{"formula": "ordered Tl2Cd0.5Hg0.5SiSe4", "sg": "P-42m", "case": "keeping the Tl4CdHgSi2Te8 lattice", "xc": "DFT (LDA)", "effective mass of electrons [m0]": 0.42}
{"formula": "ordered Cs0.5Rb0.5AuS0.5Se0.5", "sg": "Amm2", "xc": "PET-MAD-S 1.6+D3(BJ) (machine-learned potential)", "mean atomic volume [Å^3/atom]": 35.4}
{"formula": "Zn3SeTe2", "sg": "I-4m2", "xc": "DFT-PBEsol", "elastic stiffness c13 [GPa]": 43.88, "elastic stiffness c33 [GPa]": 73.81, "elastic stiffness c44 [GPa]": 33.63, "polycrystalline Poisson's ratio ν (Hill average)": 0.300, "longitudinal wave velocity of the polycrystalline aggregate [km s⁻¹]": 3.955, "v_t (polycrystal) [km s⁻¹]": 2.112}
{"formula": "NbVSe4", "sg": "Pm", "xc": "DFT (LDA)", "remark": "doubtful: it includes the strain energy of another functional's geometry", "formation energy per atom [eV atom⁻¹]": -0.77}
{"formula": "KSbCl4", "sg": "C2/m", "xc": "rev-vdW-DF2", "remark": "doubtful", "effective mass of electrons [m0]": 0.80}
{"formula": "B1 YN", "case": "sheared by +1.12% between the [001] and [110] axes", "measured": "unstrained YN (Fm-3m): band gap = 1.5 eV", "xc": "DFT-HSE06", "theoretical E_g [eV]": 1.05}
{"formula": "C4H12Br4FeP", "sg": "F-43m", "case": "ε_biax = +2% in the (001) plane", "xc": "DSH", "largest atomic spin magnetic moment [μ_B]": 4.364}
{"formula": "NiTe2", "sg": "R-3m", "xc": "vdW-DF3-opt2", "average DOS within approximately ±0.2 eV of the Fermi level [states/eV per atom]": 0.641, "⟨v_F⟩ [10⁵ m/s]": 4.607}